DFT results

Formula, Functional, Result
P-6m2 WN(10-10)/I4/mmm SnF4(001) interface, r2SCAN+rVV10, shortest interfacial contact distance 2.37 Å; interface dipole -1.99 eV
Fd-3m Pd13Te3(100) on Fm-3m KCl(100), r2SCAN+rVV10, shortest interfacial contact distance 2.71 Å; interface dipole 1.79 eV
Pnma CoB(210) on Pnma SrSnO3(101), r2SCAN+rVV10, shortest interfacial contact distance 1.39 Å; interface dipole 0.460 eV
P-3m1 Ta2C(0001)/F-43m BeS(110) interface, r2SCAN+rVV10, shortest interfacial contact distance 2.45 Å; interface dipole 0.803 eV
P63/mmc PdTe(0001) on R-3c Ga2O3(0001), r2SCAN+rVV10, shortest interfacial contact distance 2.23 Å; interface dipole -0.445 eV
Pnma SrRuO3(010)/R-3c LaAlO3(01-12) interface, r2SCAN+rVV10, shortest interfacial contact distance 1.89 Å
"Fm-3m Al(111)/P63/mmc Li3P(10-10) interface, coincidence cell 3", r2SCAN+rVV10, shortest interfacial contact distance 2.53 Å; interface dipole 2.21 eV
Pm-3m YZn(100)/I-42m Cu2CdSnS4(001) interface, r2SCAN+rVV10, shortest interfacial contact distance 2.58 Å; interface dipole -1.34 eV